First-principles data

adsorbed RuO on Ru(0001) with preadsorbed O at 3.9 atoms/nm² (surface cell area 1.02 nm²) was studied in rev-vdW-DF2 (remark: this method missed its lab check on clean surfaces), where its formation energy (against Ru(s), H2O(g) and H2(g)) equals 1.96 eV and its change in adsorption energy from the clean surface (positive if weaker) equals 0.74 eV. Within RPBE//rev-vdW-DF2, adsorbed NH2 on Mo(321) with preadsorbed F at 7.2 atoms/nm² (surface cell area 1.11 nm²) (remark: the same calculation in rev-vdW-DF2 missed its lab check on clean surfaces) is found to have a formation energy (against NH3(g) and H2(g)) of -0.67 eV and a change in adsorption energy from the clean surface (positive if weaker) of 0.64 eV. a V_O defect in the vicinity of the polar-face 4H-SiC/nitrided SiO2 interface (5.4 Å into the amorphous SiO2 from interface 2, the C face, (000-1), of 4H-SiC against nitrided SiO2, at a site bonded to 2 Si, Fermi level at the VBM of 4H-SiC, against O2 molecules) was studied in r2SCAN meta-GGA (remark: one site in one model; a lower state of another sort isn't counted; not converged with the cell's size; not checked against measurements), where its formation energy (charge +2) equals 5.40 eV. Within HSE06 hybrid DFT, interstitial oxygen in amorphous indium zinc oxide (In:Zn = 2:1) (at a site where it rests at charge 0 as a peroxide ion, with O bonded to In at 2.20 Å, In at 2.26 Å, and O bonded to In at 2.18 Å, In at 2.26 Å, In at 2.31 Å, Fermi level at the conduction band minimum, against ½O2) (remark: a learned potential made the glass; not checked against measurements, and a related check on crystals missed; a single hole may be bound too weakly; one site in one model) is found to have a formation energy (charge -1) of 0.63 eV. Within r2SCAN meta-GGA, N on O's site in amorphous In-Ga-Zn oxide (In:Ga:Zn = 2:1:2) (at an O site originally bonded to Zn at 1.93 Å, Zn at 1.93 Å, In at 2.16 Å, In at 2.22 Å, Fermi level at the conduction band minimum, against ½N2 and ½O2) (remark: a learned potential made the glass; not checked against measurements, and a related check on crystals missed; a single hole may be bound too weakly; one site in one model) is found to have a formation energy (charge 0) of 4.80 eV. Within r2SCAN meta-GGA, self-trapped holes (a peroxide at charge +2) in amorphous InGaZnO4 (on atoms within a few Å of an O site at the top of the valence band, originally bonded to Zn at 1.87 Å, Zn at 1.90 Å, In at 2.06 Å, Fermi level at the conduction band minimum, against the perfect film) (remark: a learned potential made the glass; not checked against measurements, and a related check on crystals missed; a single hole may be bound too weakly; one site in one model; a lower form of another sort isn't counted; the holes would rather be in the valence band) is found to have a formation energy (charge +1) of 1.90 eV. Within HSE06 hybrid DFT, an O vacancy near the interface of SiO2 on GaN(1-100) (2.2 Å into the amorphous SiO2 from interface 2, at a site bonded to 2 Si, Fermi level at the VBM of GaN, against O2 molecules) (remark: one site in one model; not checked against measurements) is found to have a formation energy (charge +2) of 3.03 eV, a formation energy (charge +1) of 3.98 eV and a formation energy (charge 0) of 4.92 eV. Within rev-vdW-DF2, AlH(N(CH3)3) adsorbed on Al-terminated γ-TiAl(110) (remark: this method missed its lab check) is found to have a formation energy (against Al(s), CH4(g), NH3(g) and H2(g)) of 1.33 eV. a substitutional nitrogen impurity (N_O) in an amorphous oxide of Ga and Zn in the atomic ratio 2:1 (in place of an O atom that had three Ga neighbors at 1.84, 1.86 and 1.89 Å, Fermi level at the bottom of the conduction band, with 1/2 N2 and 1/2 O2 as references) was studied in HSE06 hybrid DFT (remark: a learned potential made the glass; not checked against measurements, and a related check on crystals missed; a single hole may be bound too weakly; one site in one model), where its formation energy (charge 0) equals 4.56 eV. the Al(CH3)2/Ni(111) adsorption system was studied in optB88-vdW//rev-vdW-DF2 (remark: the same calculation in rev-vdW-DF2 missed its lab check; some starts fell apart, so it may be short-lived), where its formation energy (against Al(s), CH4(g) and H2(g)) equals -0.34 eV. the N_O defect in a-In-Ga-Zn-O with a cation ratio of In:Ga:Zn = 2:3:1 (Fermi level at the conduction band edge, reference states ½N2 and ½O2, oxygen site with original nearest neighbors Ga (1.98 Å) and In (2.14, 2.20, 2.28 Å)) was studied in HISS (remark: a learned potential made the glass; not checked against measurements, and a related check on crystals missed; a single hole may be bound too weakly; one site in one model), where its formation energy (charge 0) equals 5.21 eV. Within r2SCAN+rVV10//rev-vdW-DF2, cyclo[C(CHC)CCCHCH] adsorbed on Ir(111) (remark: the same calculation in rev-vdW-DF2 missed its lab check) is found to have a formation energy (against CH4(g) and H2(g)) of 9.03 eV.